Calculated properties

We ran DD-PBE0 on HSE06 geometries on a complex of a Ti substitutional on Zr and a Si substitutional on Zr in monoclinic zirconia (No. 14) (q = +1, S = 1/2, approximately C1 symmetry) (remark: a lower, rearranged state exists) and found that its total oxygen spin population is 1.02 electrons, its total silicon spin population is 0.00 electrons, its total titanium spin population is 0.00 electrons and its total zirconium spin population is -0.02 electrons.
We ran DD-PBE0 on HSE06 geometries on a complex of the Sn vacancy and a Sb substitutional on Sn in rutile tin dioxide (No. 136) (q = -2, S = 1/2, approximately C1 symmetry) (remark: not fully relaxed) and found that its total oxygen spin population is 1.01 electrons, its total antimony spin population is 0.00 electrons and its total tin spin population is -0.01 electrons.
We ran HSE06 on a Tc substitutional on Ti in tetragonal strontium titanate (No. 140) (q = 0, S = 3/2, approximately C1 symmetry) (remark: some of the distortion may be the host's own) and found that its total oxygen spin population is 0.64 electrons, its total strontium spin population is 0.01 electrons, its total technetium spin population is 2.22 electrons and its total titanium spin population is 0.13 electrons.
When a complex of the O self-interstitial and the O self-interstitial in cubic yttrium oxide (No. 206) (q = +1, S = 1/2, approximately C1 symmetry) is calculated with HSE06, the total oxygen spin population is 1.01 electrons and the total yttrium spin population is -0.01 electrons.
We ran PBEsol on HSE06 geometries on vanadium (V, which isn't a vacancy) on Ti's site in anatase TiO2 (I41/amd) (charge +2, spin 1/2, about C1 symmetry) (remark: a lower, rearranged state exists) and found that its total oxygen spin population is 1.07 electrons, its total titanium spin population is -0.05 electrons and its total vanadium spin population is -0.02 electrons.
When a complex of the O vacancy and a P substitutional on Si in zircon (ZrSiO4) (q = 0, S = 1/2, approximate Cs symmetry) is calculated with PBEsol on HSE06 geometries, the total oxygen spin population is 0.23 electrons, the total phosphorus spin population is 0.10 electrons, the total silicon spin population is 0.02 electrons and the total zirconium spin population is 0.65 electrons.